DFT results

crystal	method	remark	standard deviation σ across sites of the energy of H bound as O–H beside two trapped electrons with respect to hydridic H, both at charge -1 [eV]
low-density amorphous InGaZnO₄ (mass density 5.24 g/cm³) containing an H_i defect	HISS	a learned potential made the glass; not checked against measurements; some of its traps are shallow in r2SCAN, and may ionise in a larger cell	0.48